RuRh2NiAl4 (Amm2, orthorhombic), neutral point defect v_Al (site 1 of 2), 32-atom cell, chemical potentials of the pure elements
functional: r²SCAN
defect formation energy: 2.84 eV

CsKZnSn (Ama2, orthorhombic), neutral point defect v_Sn, 32-atom cell, chemical potentials of the pure elements
functional: r²SCAN
defect formation energy: 2.15 eV